Formula; Symmetry; Functional; Remark; Total-energy difference E − E(ordered Pmn21) [meV atom⁻¹]
orthorhombic Ga1 In1 P2; Fdd2; PW91; doubtful: it includes the strain energy of another functional's geometry; -5.737